Simulation summary

crystal; space group; functional; result
SnP2O6; P21/c; r2SCAN+rVV10; "effective hole mass along a direction tilted 17° from the c axis 2.6 mₑ; valence-band hole effective mass at an angle of 17° to the reciprocal axis a* 8.3 mₑ; hole effective mass along [010] 10 mₑ"
Fe1 O4 Sn1 Zn1; No. 91; r2SCAN+U; "effective mass of holes in the a–b plane 8.0 mₑ; hole mass parallel to the c-axis 4.8 mₑ"
Cl18 K2 Zr7; No. 2; r2SCAN+rVV10; effective hole mass along a direction tilted 17° from the c axis 44 mₑ
FeC6H2O4N2·2H2O; No. 2; r2SCAN+rVV10; "effective hole mass along a direction tilted 4° from the c axis 2.8 mₑ; hole eff. mass (10° from a) 22 mₑ"
Ge3 Li3 P7; No. 11; r2SCAN; "hole effective mass along [010] 0.20 mₑ; effective mass of holes in a direction inclined at 4° to [10−1] 1.1 mₑ; effective mass of holes in a direction inclined at 25° to [101] 4.9 mₑ"
Ca1 Pa1 S6 Ta1; No. 163; r2SCAN+rVV10; "effective mass of holes in the a–b plane 4.4 mₑ; hole mass parallel to the c-axis 1.1 mₑ"
La1 O4 Sr1 Ti1; No. 39; r2SCAN+U; "m*_h,a 1.1 mₑ; hole effective mass along [010] 3.4 mₑ; hole mass parallel to the c-axis 15 mₑ"
As2 Cs2 Mg1 Zn1; No. 72; r2SCAN+rVV10; "hole mass parallel to the c-axis 0.43 mₑ; m*_h,a 0.48 mₑ; hole effective mass along [010] 9.5 mₑ"